crystal, space group, system, method, remark, result
tetragonal LaRuAuGa2, P4/nmm, -, r2SCAN+rVV10, -, density of states within about 0.2 eV of the Fermi level 0.694 states/eV per atom
tetragonal ordered Ti5Zn4Al0.5Ga0.5, I4/mmm, -, DFT-HSE06, -, energy of formation -0.2 eV per atom
Ti2V2C3, R3m, -1% biaxial strain in the (0001) plane, DFT-r2SCAN, -, strain normal to the (0001) plane 0.569 %
trigonal ordered Ta0.5Nb0.5N, P3m1, -, PET-MAD-S 1.6 (machine-learned potential), -, bulk modulus 241 GPa
Ta2Si, I4/mcm, +2.4% uniaxial strain along [110], rev-vdW-DF2, -, density of states within about 0.2 eV of the Fermi level 0.553 states/eV per atom
monoclinic PbAs, C2/m, -, rev-vdW-DF2, -, density of states within about 0.4 eV of the Fermi level 0.271 states/eV per atom
W2CoAg, Pmm2, -, optB88-vdW, -, density of states within about 0.2 eV of the Fermi level 0.821 states/eV per atom; mean Fermi velocity 3.297 10⁵ m/s
anti-K2NiF4-type K4OBr2, -, uniaxial strain ∥ [110]: +1%, DFT-PBEsol, doubtful, hole mass (harmonic mean over directions) 1.439 m_e
orthorhombic Pt3AgCu4, Pmm2, "-3% [010] uniaxial strain, lateral dimensions fixed", BEEF-vdW, -, density of states within about 0.2 eV of the Fermi level 0.452 states/eV per atom
orthorhombic Re5Fe, Cmmm, -, AM05, doubtful: it includes the strain energy of another functional's geometry, energy of formation 0.1 eV per atom
triclinic Ta2Mo8AlNi, P-1, -, EAM (force field), without LO-TO splitting, top optical phonon 303 cm⁻¹
CrFe5Al4, P4/mmm, +1.5% uniaxial strain along [001], MACE-MPA-0 (machine-learned potential), -, volume 12 Å³ per atom